Calculated properties

Crystal	System	Theory	Remark	d_O-N [angstrom]	Highest harmonic vibrational frequency of the defect atoms (host fixed) [cm⁻¹]	QTAIM charge of that O atom [e]	QTAIM charge of that N atom [e]
nitrogen substituting for oxygen in amorphous InGaZnO4 generated with a cooling rate of 270 K/ps	charge +1, as N bonded to an O, with O bonded to In at 2.09 Å, In at 2.25 Å, and N bonded to Ga at 1.89 Å, In at 2.20 Å, In at 2.30 Å	r2SCAN	a learned potential made the glass	1.527	783	-0.89	-0.91
N on O's site in amorphous In-Ga-Zn oxide (In:Ga:Zn = 4:1:1)	charge +1, as N bonded to an O, with O bonded to In at 2.24 Å, In at 2.31 Å, and N bonded to Ga at 1.89 Å, Ga at 1.93 Å, In at 2.21 Å	r2SCAN	a learned potential made the glass	1.477	870	-0.85	-0.93